{"compound": "rhombohedral AlGa4InAs6", "space_group": "R3", "system": "lattice parameters set to InGa4AlP6 values", "method": "r²SCAN+D4", "m_h* (harmonic average over directions) [m_e]": 0.232}
{"compound": "rock-salt SrS", "space_group": "Fm-3m", "method": "GGA-PBEsol", "m_h* (harmonic average over directions) [m_e]": 0.503}
{"compound": "Li5F3Cl2", "space_group": "R-3m", "method": "GGA-PBEsol", "m_h* (harmonic average over directions) [m_e]": 0.846}
{"compound": "monoclinic Zn6CdMgO8", "space_group": "Cm", "method": "DFT-LDA", "m_h* (harmonic average over directions) [m_e]": 0.521}
{"compound": "chalcopyrite-type zinc silicon diphosphide", "method": "GGA-PBE", "m_h* (harmonic average over directions) [m_e]": 0.270, "experimental value": "hole mass = 0.4 m_e"}
{"compound": "InAl5Te3Se3", "system": "sheet, +1% in-plane biaxial strain", "method": "r²SCAN", "m_h* (harmonic average over directions) [m_e]": 2.208, "E(ε) − E(0) [meV atom⁻¹]": 1.750, "mean in-plane stress (σ_xx + σ_yy)/2 (negative in compression) [N/m]": 0.824}
{"compound": "tetragonal TaTiGaO6", "space_group": "P42nm", "method": "LAK", "m_h* (harmonic average over directions) [m_e]": 1.853}
{"compound": "hexagonal YLaH6O6", "space_group": "P-6", "system": "-2.4% equibiaxial strain in (0001)", "method": "r²SCAN", "m_h* (harmonic average over directions) [m_e]": 1.054, "E(ε) − E(0) [meV atom⁻¹]": 4.478, "direction-averaged in-plane stress σ_ip (positive for tension) [GPa]": -2.877}
{"compound": "tetragonal NbGaPb2O6", "space_group": "P4/mmm", "system": "+1% equibiaxial strain in (100)", "method": "GGA-PBEsol", "m_h* (harmonic average over directions) [m_e]": 0.488, "E(ε) − E(0) [meV atom⁻¹]": 2.278, "direction-averaged in-plane stress σ_ip (positive for tension) [GPa]": 3.177}
{"compound": "trigonal GeSc2Sb2Te7", "space_group": "P3m1", "method": "rev-vdW-DF2", "m_h* (harmonic average over directions) [m_e]": 0.292}
{"compound": "ScTaO4", "space_group": "P21", "method": "GGA-PBE", "remark": "doubtful", "m_h* (harmonic average over directions) [m_e]": 3.106}
{"compound": "monoclinic Al2Ga3InN6", "space_group": "Cm", "system": "+2% [100] uniaxial strain", "method": "GGA-PBEsol", "m_h* (harmonic average over directions) [m_e]": 0.514, "E(ε) − E(0) [meV atom⁻¹]": 3.592, "tension-positive uniaxial stress [GPa]": 5.027}
{"compound": "SnPbI6", "system": "sheet, +4.8% in-plane biaxial strain", "method": "GGA-PBEsol", "m_h* (harmonic average over directions) [m_e]": 1.578, "E(ε) − E(0) [meV atom⁻¹]": 9.575, "mean in-plane stress (σ_xx + σ_yy)/2 (negative in compression) [N/m]": 0.492}
{"compound": "tetragonal silver gallium disulfide", "system": "+1% equibiaxial strain in (001)", "method": "GGA-PBE", "m_h* (harmonic average over directions) [m_e]": 0.404, "E(ε) − E(0) [meV atom⁻¹]": 0.762, "direction-averaged in-plane stress σ_ip (positive for tension) [GPa]": 0.601}
{"compound": "monoclinic AlGaO3", "space_group": "Cm", "system": "+1.5% equibiaxial strain in (001)", "method": "GGA-PBEsol", "remark": "doubtful", "m_h* (harmonic average over directions) [m_e]": 4.870}
{"compound": "orthorhombic Zn3O2S", "space_group": "Imm2", "system": "at 12 gigapascals", "method": "DFT-LDA", "remark": "doubtful", "m_h* (harmonic average over directions) [m_e]": 0.446}
{"compound": "tetragonal ordered PbS0.2Te0.8", "space_group": "I4/mmm", "method": "GGA-PBEsol", "remark": "doubtful: the gap is so narrow that the bands may be inverted", "m_h* (harmonic average over directions) [m_e]": 0.113}
{"compound": "monoclinic ZrGeSi4N8", "space_group": "Pm", "system": "-2.4% equibiaxial strain in (001)", "method": "GFN1-xTB (tight binding)", "remark": "doubtful", "m_h* (harmonic average over directions) [m_e]": 2.227}
{"compound": "trigonal Zn2CdTe3", "space_group": "P3m1", "method": "GGA-PBEsol", "m_h* (harmonic average over directions) [m_e]": 0.182}
{"compound": "monoclinic ordered Ge0.5Si2.5N4", "space_group": "Pm", "system": "-1.2% equibiaxial strain in (001)", "method": "vdW-DF-cx", "m_h* (harmonic average over directions) [m_e]": 1.080}
{"compound": "rhombohedral Pb6CdSe2Te5", "space_group": "R3m", "method": "GGA-PBE", "m_h* (harmonic average over directions) [m_e]": 0.800}
{"compound": "orthorhombic Au3PS4", "space_group": "Pmn21", "system": "lattice parameters set to Ag3PS4 values", "method": "LAK", "m_h* (harmonic average over directions) [m_e]": 0.820}
{"compound": "orthorhombic Ti2SiGeO8", "space_group": "Imm2", "system": "lattice parameters set to Sn2SiGeO8 values", "method": "LAK", "m_h* (harmonic average over directions) [m_e]": 1.779}
{"compound": "2H-SiC", "space_group": "P63mc", "system": "-1.5% uniaxial strain along [0001]", "method": "DFT-LDA", "m_h* (harmonic average over directions) [m_e]": 0.636, "E(ε) − E(0) [meV atom⁻¹]": 4.096, "tension-positive uniaxial stress [GPa]": -8.722, "experimental value": "unstrained SiC (4H, P63mc): hole mass = 1 m_e (density-of-states)"}